[r2SCAN+rVV10] bare TiN(100), TiBr4 adsorbed, 1.16 nm² cell: nearest-neighbour distance from the molecule's Ti to surface N = 1.96 Å, nearest-neighbour distance from the molecule's Br to surface Ti = 2.66 Å, max. Δd/d0 of the molecule's Ti-Br bonds on adsorption = 9 %, Bader charge of the adsorbate = -0.92 e